Computed values

Task: estimate the r2SCAN+rVV10 result for a neutral Ag vacancy (site 2 of 5) in Ag5In3 (space group P3m1) (32-site supercell).
Answer: density of states within about 0.4 eV of the Fermi level 0.323 states/eV per atom

Task: estimate the PBEsol result for P substituting for B in La2Pd6B (space group R-3m) (1 in 4).
Answer: density of states within about 0.4 eV of the Fermi level 0.331 states/eV per atom

Task: estimate the r²SCAN result for neutral antisite Al on the Nb sublattice (site 1 of 2) in Al4Nb3C6 (space group R-3m) (52-site supercell).
Answer: density of states within about 0.4 eV of the Fermi level 0.217 states/eV per atom

Q: What does r²SCAN give for Zr substituting for W in WPt2 (space group Immm) (1 in 9)?
A: The density of states within about 0.4 eV of the Fermi level is 0.474 states/eV per atom.

Q: What does PBEsol give for a Mn substitutional on Rh in La2IrRhP2O2 (space group P-4m2) (1 in every 4 substituted)?
A: The density of states within about 0.4 eV of the Fermi level is 0.285 states/eV per atom.

Q: What does r²SCAN give for a Ga substitutional on In in Sr2Cu3InGe4 (space group P-4m2) (1 in every 4 substituted)?
A: The density of states within about 0.4 eV of the Fermi level is 0.308 states/eV per atom.

Task: estimate the r²SCAN result for a N substitutional on O (next to 2 Sc, 1 V and 1 Zn) in ScZnVO4 (space group Imma) (1 in every 16 substituted) (remark: doubtful: the cells may differ in a second way, such as a distortion that only some of them made, so their differences needn't come from the stated change).
Answer: density of states within about 0.4 eV of the Fermi level 0.081 states/eV per atom

Q: What does TASK give for Y2Ir3NiAl4 (space group P-4m2)?
A: The density of states within about 0.4 eV of the Fermi level is 0.475 states/eV per atom.

Q: What does HSE06 give for TaMn4Cd (space group F-43m)?
A: The density of states within about 0.4 eV of the Fermi level is 0.394 states/eV per atom, the spin polarisation near the Fermi level is -3.86 % and the largest spin moment on one atom is 3.574 μB.

Task: estimate the r²SCAN result for La8SiSb5Bi2 (space group Ibam) (close pair).
Answer: density of states within about 0.4 eV of the Fermi level 0.466 states/eV per atom and interaction energy of the pair (negative for attraction) 0.002 eV

Q: What does r²SCAN give for a neutral Fe vacancy (13-fold site) in Fe6Ge2P (space group P-62m) (27-site supercell)?
A: The density of states within about 0.4 eV of the Fermi level is 0.505 states/eV per atom, the spin polarisation near the Fermi level is -51.65 %, the net spin moment of the cell is 34.27 μB and the largest spin moment on one atom is 2.624 μB.

Q: What does r2SCAN+rVV10 give for neutral antisite Cr on the Cu sublattice in cubic spinel copper(II) chromite (28-site supercell)?
A: The density of states within about 0.4 eV of the Fermi level is 0.413 states/eV per atom, the spin polarisation near the Fermi level is 98.96 %, the net spin moment of the cell is 25 μB and the largest spin moment on one atom is 2.525 μB.

Task: estimate the rMS-RPBEl result for SrTaIr2Al (space group I-4m2).
Answer: density of states within about 0.4 eV of the Fermi level 0.704 states/eV per atom

Q: What does BEEF-vdW give for a neutral Si vacancy (site 1 of 3) in Ca2CoPt3Si4 (space group P-4m2) (30-site supercell)?
A: The density of states within about 0.4 eV of the Fermi level is 0.523 states/eV per atom, the spin polarisation near the Fermi level is 3.64 % and the largest spin moment on one atom is 0.676 μB.

Q: What does r²SCAN give for a neutral Cu vacancy (4-fold site) in CaLa2Cu4Si4 (space group Immm) (33-site supercell)?
A: The density of states within about 0.4 eV of the Fermi level is 0.440 states/eV per atom.

Task: estimate the r2SCAN+D3(BJ) result for a P substitutional on S (site 1 of 4) in W3SnS4Se4 (space group Pm) (1 in every 8 substituted).
Answer: density of states within about 0.4 eV of the Fermi level 0.301 states/eV per atom